Simulation summary

When Cs4Au6S5 (P31m) is calculated with DFT-r2SCAN (remark: without LO-TO splitting), the ω_max(Γ) is 350 cm-1.
When orthorhombic MnFe2Pt4Ni5 (Pmmm, orthorhombic) (+2% uniaxial strain along [100], other dimensions held) is calculated with SevenNet-l3i5 (machine-learned potential), the energy difference ΔE with respect to the unstrained lattice is 4.328 meV atom⁻¹ and the σ (uniaxial, tension positive) is 5.297 GPa.
We ran PET-OMAD-S (machine-learned potential) on tetragonal CuSe (P4/nmm, tetragonal) (remark: doubtful: it includes the strain energy of another functional's geometry) and found that its formation energy per atom is -0.1 eV/atom. In the lab, CuSe (α, P63/mmc) shows a formation enthalpy of -39.5 kJ/mol (298.15 K, direct synthesis calorimetry).
We ran DFT-PBEsol on Co3Ni5Ge2Si2 (P3m1) and found that its mean density of states in a window of roughly ±0.4 eV centred on EF is 0.685 states/eV per atom.